Simulation summary

According to PET-MAD-S 1.6 (machine-learned potential), cubic ordered NaCdAs₀.₂₅P₀.₇₅ (space group P4̄3m, no. 215) has a compression modulus of 47 GPa. At the SevenNet-0 (machine-learned potential) level, tetragonal MoPd₃ (space group I4/mmm, no. 139) shows a compression modulus of 195 GPa.